DFT-r2SCAN predicts that NaPrSnO4 (Pmc21) has an average volume per atom of 13.7 A^3/atom.

DFT-r2SCAN gives Zr5Sn3S (P6_3/mcm) an average volume per atom of 21.1 A^3/atom.

DFT-r2SCAN predicts that Pa3Co2 (R-3) has an average volume per atom of 19.2 A^3/atom.

r²SCAN+U predicts that TlCrMo2O8 (Pnma) has an average volume per atom of 15.5 A^3/atom.